{"compound": "AsPSiZn", "space_group": "#24", "system": "Bi_P, sublattice concentration 1/8", "method": "BEEF-vdW", "remark": "doubtful: it includes the strain energy of another functional's geometry", "substitution energy E_sub [eV]": 1.73}
{"compound": "B2 IrAl", "space_group": "Pm-3m", "system": "Ti substituting for Al, 1 in 16", "method": "r2SCAN-L", "substitution energy E_sub [eV]": 0.24}